1. Pd2In3 (space group P-3m1), substitutional Pb impurity at the In site (6-fold site), doped with 5.56% lead: MS-PBEl electronic DOS in a window of about ±0.4 eV centered on the Fermi energy 0.284 states/eV per atom
2. CrAl3 (space group I4/mmm), substitutional W impurity at the Cr site, site fraction 1/8: HISS electronic DOS in a window of about ±0.4 eV centered on the Fermi energy 0.201 states/eV per atom, spin polarisation of the electronic states near the Fermi level -7.61 %, net spin magnetization integrated over the cell 1.502 μ_B, maximum spin magnetic moment on a single atom 3.783 μ_B
3. Pd6Ag2B (space group Fm-3m), neutral B vacancy, 36-atom cell: vdW-DF3-opt2 (remark: doubtful) electronic DOS in a window of about ±0.4 eV centered on the Fermi energy 0.730 states/eV per atom
4. Fe4RhPt (space group F-43m), neutral Rh antisite on the Pt site, 24-atom simulation cell: hybrid DFT (HSE06) electronic DOS in a window of about ±0.4 eV centered on the Fermi energy 0.459 states/eV per atom, spin polarisation of the electronic states near the Fermi level -56.19 %, net spin magnetization integrated over the cell 51.8 μ_B, maximum spin magnetic moment on a single atom 3.156 μ_B
5. Cd2HgO3 (space group R-3m): BEEF-vdW electronic DOS in a window of about ±0.4 eV centered on the Fermi energy 0.304 states/eV per atom
6. Nb3S4 (space group P63/m): GFN1-xTB (tight binding) electronic DOS in a window of about ±0.4 eV centered on the Fermi energy 1.033 states/eV per atom
7. VNbO4 (space group I-4m2), P substituting for O (next to 1 Nb and 2 V), 1 in 20: r2SCAN+D3(BJ)-ATM (remark: doubtful: the average over energy may be far from the value at the Fermi level itself, and can even change the other way) electronic DOS in a window of about ±0.4 eV centered on the Fermi energy 0.204 states/eV per atom
8. TiNi7 (space group P-6m2), neutral He interstitial defect, 24-atom simulation cell: DFT (r2SCAN) electronic DOS in a window of about ±0.4 eV centered on the Fermi energy 1.082 states/eV per atom, spin polarisation of the electronic states near the Fermi level -46.32 %, net spin magnetization integrated over the cell 5.047 μ_B, maximum spin magnetic moment on a single atom 0.543 μ_B
9. TiV3C2Ge2 (space group P3m1), neutral vacancy on the vanadium sublattice (site 3 of 3), 32-atom simulation cell: optB88-vdW electronic DOS in a window of about ±0.4 eV centered on the Fermi energy 0.562 states/eV per atom
10. SrCuGe (space group P-6m2), Fe substituting for Cu, 1 in 8: DFT (PBEsol) (remark: doubtful) electronic DOS in a window of about ±0.4 eV centered on the Fermi energy 0.594 states/eV per atom
11. Hf2NbC3 (space group P-3m1), substitutional Ti impurity at the Nb site, site fraction 1/4: DFT (PBEsol) electronic DOS in a window of about ±0.4 eV centered on the Fermi energy 0.240 states/eV per atom
12. Ca2IrCuN (space group P4/mmm), neutral B interstitial defect, 30-atom simulation cell: DFT (PBEsol) electronic DOS in a window of about ±0.4 eV centered on the Fermi energy 0.329 states/eV per atom
13. MoP (molybdenum monophosphide) (space group P63/mmc), neutral interstitial P, 36-atom supercell at +1% (0001) epitaxial strain: DFT (r2SCAN) electronic DOS in a window of about ±0.4 eV centered on the Fermi energy 0.372 states/eV per atom
14. Ta5Mo3 (space group Pmm2), substitutional W impurity at the Mo site (next to 2 Mo and 6 Ta), site fraction 1/12: TM electronic DOS in a window of about ±0.4 eV centered on the Fermi energy 0.910 states/eV per atom
15. Mg4Zn4S3O2SeTe2 (space group Pmm2): MS0 electronic DOS in a window of about ±0.4 eV centered on the Fermi energy 0.071 states/eV per atom
16. beta-Ti3Au, substitutional Cu impurity at the Ti site, site fraction 1/24: AM05 electronic DOS in a window of about ±0.4 eV centered on the Fermi energy 1.126 states/eV per atom
17. Y8Sb3Te4 (space group C2/m): DFT-LDA electronic DOS in a window of about ±0.4 eV centered on the Fermi energy 0.495 states/eV per atom
18. Ti5Te4 (space group I4/m), substitutional Cl impurity at the Te site, site fraction 1/12: hybrid DFT (HSE06) electronic DOS in a window of about ±0.4 eV centered on the Fermi energy 0.569 states/eV per atom
19. antiperovskite Sm3AlC, substitutional Sn impurity at the Al site, site fraction 1/8: HISS electronic DOS in a window of about ±0.4 eV centered on the Fermi energy 0.299 states/eV per atom, spin polarisation of the electronic states near the Fermi level 0.76 %, net spin magnetization integrated over the cell 122 μ_B, maximum spin magnetic moment on a single atom 4.989 μ_B
20. Sr4Mg3Al (space group P4/mmm), neutral vacancy on the Sr sublattice (8-fold site), 32-atom simulation cell: BEEF-vdW electronic DOS in a window of about ±0.4 eV centered on the Fermi energy 0.837 states/eV per atom
21. Sr2MgPd4Sb3 (space group P-4m2), neutral vacancy on the Sb sublattice (5-fold site), 30-atom simulation cell: DFT (PBEsol) electronic DOS in a window of about ±0.4 eV centered on the Fermi energy 0.460 states/eV per atom
22. Fe7Co (space group Pmmm), neutral vacancy on the Co sublattice, 32-atom simulation cell: vdW-DF2 electronic DOS in a window of about ±0.4 eV centered on the Fermi energy 1.016 states/eV per atom, spin polarisation of the electronic states near the Fermi level 10.35 %, net spin magnetization integrated over the cell 68.52 μ_B, maximum spin magnetic moment on a single atom 2.550 μ_B
23. Ru5Pt7 (space group Cm), substitutional Ni impurity at the Pt site (site 1 of 7), site fraction 1/21: hybrid DFT (HSE06) electronic DOS in a window of about ±0.4 eV centered on the Fermi energy 0.700 states/eV per atom
24. Nb3B2 (space group P4/mbm), substitutional Se impurity at the B site, site fraction 1/12: r2SCAN+D3(BJ) electronic DOS in a window of about ±0.4 eV centered on the Fermi energy 0.289 states/eV per atom
25. La3In4Ge (space group I4/mcm), substitutional Si impurity at the Ge site, site fraction 1/4: hybrid DFT (HSE06) electronic DOS in a window of about ±0.4 eV centered on the Fermi energy 0.506 states/eV per atom
26. Sr5Ca3Ni4 (space group P1): DFT (PBEsol) electronic DOS in a window of about ±0.4 eV centered on the Fermi energy 0.889 states/eV per atom, formation energy referenced to the C2/m phases of Ca2Ni and Sr2Ni 4.082 meV atom⁻¹
27. WMo5N6 (space group R32), substitutional Zr impurity at the Mo site (site 1 of 3), site fraction 1/20: EV93 electronic DOS in a window of about ±0.4 eV centered on the Fermi energy 0.551 states/eV per atom
28. Mg4Bi3 (space group I-43d), neutral Mg-on-Bi antisite, 28-atom cell: DFT-LDA electronic DOS in a window of about ±0.4 eV centered on the Fermi energy 0.353 states/eV per atom
29. V2Mo2Al3 (space group R-3m), substitutional W impurity at the Mo site, site fraction 1/8: DFT (r2SCAN) electronic DOS in a window of about ±0.4 eV centered on the Fermi energy 0.584 states/eV per atom
30. HfCoNiZn (space group F-43m): r2SCAN+rVV10 electronic DOS in a window of about ±0.4 eV centered on the Fermi energy 0.666 states/eV per atom
31. HfVMo14 (space group Cmmm): DFT (PBEsol) electronic DOS in a window of about ±0.4 eV centered on the Fermi energy 0.569 states/eV per atom
32. Sr3La3ScSe8 (space group R-3m): DFT (r2SCAN) electronic DOS in a window of about ±0.4 eV centered on the Fermi energy 0.387 states/eV per atom